DFT results

HSE gives interstitial H near the interface of amorphous SiO2 on amorphous InGaZnO4 (4.0 Å into the amorphous InGaZnO4 from interface 2, bonded to 1 O at charge +1, bonded to 1 Ga at charge -1) (remark: one site in one model; this method missed its lab check) an a_iso (1H, atom with the most spin, q = 0) of 1152.8 MHz.